{"compound": "reaction Ir(CH2CHCHCH2)(Cp)* → Ir(Cp)* + CH2CHCHCH2* on Ir(211) precovered with 1.6 (Cp) per nm²", "system": "1.82 nm² cell", "method": "harmonic transition-state theory on optB88-vdW//rev-vdW-DF2", "remark": "the same calculation in rev-vdW-DF2 missed its lab check on clean surfaces' barriers; the barrier may be too high, as the path starts above the reactants' lowest state; may be too fast, as any rise to the separated fragments isn't counted", "log10(k1/s⁻¹), forward step, T = 200 °C": 4.5, "log10(k1/s⁻¹), forward step, T = 300 °C": 5.9, "log10(k1/s⁻¹), forward step, T = 400 °C": 6.9, "decadic logarithm of the reactive sticking coefficient at 300 °C in the absence of blocking by the layer": 0.0}
{"compound": "the reaction PF2O* → PF2* + O* on Rh(100)", "method": "harmonic transition-state theory on optB88-vdW//rev-vdW-DF2", "remark": "the same calculation in rev-vdW-DF2 missed its lab check on barriers", "log10(k1/s⁻¹), forward step, T = 200 °C": 0.0, "log10(k1/s⁻¹), forward step, T = 300 °C": 2.2, "log10(k1/s⁻¹), forward step, T = 400 °C": 3.8, "common logarithm of the rate constant of the back reaction in s⁻¹ per site, at 300 °C and unit coverages": 4.8}
{"compound": "reaction MoCp(CO)2(NO)* → MoCp(CO)2* + NO* on Mo(321) precovered with 6.6 CO per nm²", "system": "1.67 nm² cell", "method": "harmonic transition-state theory on RPBE//rev-vdW-DF2", "remark": "the saddle has no imaginary mode on a rigid slab; the layer rearranges into a higher form than its reference, and a lower one may exist; may be too fast, as any rise to the separated fragments isn't counted", "log10(k1/s⁻¹), forward step, T = 200 °C": 7.0, "log10(k1/s⁻¹), forward step, T = 300 °C": 8.0, "log10(k1/s⁻¹), forward step, T = 400 °C": 8.8, "decadic logarithm of the reactive sticking coefficient at 300 °C in the absence of blocking by the layer": -0.6}
{"compound": "reaction Ru(chd)(CO)3* → Ru(CO)3* + chd* on Ru(10-15) precovered with 5.9 O per nm²", "system": "1.69 nm² cell, chd: 1,3-cyclohexadiene", "method": "harmonic transition-state theory on r²SCAN+rVV10//rev-vdW-DF2", "remark": "the same calculation in rev-vdW-DF2 missed its lab check on clean surfaces' barriers; a ligand is bound by another atom than usual; the layer rearranges into a higher form than its reference, and a lower one may exist; an adsorbed state may be short-lived; the barrier may be far too high, as the path may not begin at the reactant's lowest pose; the search may have missed a lower arrangement of the layer; DFT didn't follow the whole path; may be too fast, as any rise to the separated fragments isn't counted", "log10(k1/s⁻¹), forward step, T = 200 °C": -2.8, "log10(k1/s⁻¹), forward step, T = 300 °C": 0.2, "log10(k1/s⁻¹), forward step, T = 400 °C": 2.4}